DFT results

Compound & Symmetry & System & Method & Vibrational energy ħω of H in the fixed host (lowest of three modes) [meV] & Vibrational energy ħω of H in the fixed host (middle of three modes) [meV] & Vibrational energy ħω of H in the fixed host (highest of three modes) [meV] \\
\hline
WSi2 & I4/mmm & interstitial H, most stable site, H next to 2 Si and 2 W & r²SCAN & 123 & 148 & 162 \\